Computed values

formula & space group & system & experiment & method & calculated band gap [eV] \\
\hline
CdHg2S5SeZn3 & Cm, #8 & +2.4% isotropic strain within the (001) plane & - & GGA-PBEsol & 0.4 \\
AlB2-type B2Mg & - & - & band gap = 0 eV (a metal, no gap) & BEEF-vdW & 0.0 \\
RbKS & Pnma & - & - & HSE12s & 3.3 \\
Ag2GeHgSe2Te2 & Fmm2, #42 & +1.5% axial strain in the [100] direction & - & GGA-PBEsol & 0.0 \\
Be2SeTe & I-42d & - & - & rSCAN & 2.6 \\
Zn5NiO6 (zinc nickel oxide) & C2/m, #12 & under +4.5% shear between [100] and [010] & - & GGA-PBEsol & 0.4 \\
S3SeTe2Zn6 & C2, #5 & - & - & r²SCAN & 1.6 \\
intermetallic TiAuIn & F-43m, #216 & +1% isotropic strain within the (001) plane & - & HSE & 0.7 \\
AlGaNP & R3m, #160 & +0.5% isotropic strain within the (0001) plane & - & BLYP+D3(BJ) & 0.0 \\
Lu4N2O3 & C2/m, #12 & - & - & HSE & 3.1 \\
cristobalite-type BO4P & - & under 12 GPa pressure & - & MS2 & 8.6 \\
antiferroelectric CKN & - & - & - & DD-PBE0 & 10.1 \\